Simulation summary

alpha-Al2O3 in R-3c, (C_Al–Mg_Al) defect complex, charge -1, spin 1/2, about C1 symmetry, nucleus: O with 1 C at 1.40 Å and 3 Al at 1.93 to 2.23 Å, 1.4 Å from the atom with the most spin
functional: hybrid DFT (HSE06)
isotropic hyperfine interaction with the oxygen-17 nucleus: -36.3 MHz
¹⁷O anisotropic hfi parameter (A∥ − a)/2: -12.1 MHz
quadrupolar coupling constant χ of oxygen-17: -9.42 MHz
EFG asymmetry (Vxx − Vyy)/Vzz: 0.24
site spin magnetisation (Voronoi-cell integration): 0.061 electrons
l = 0 projected spin population in the atom's PAW sphere: 0.004 electrons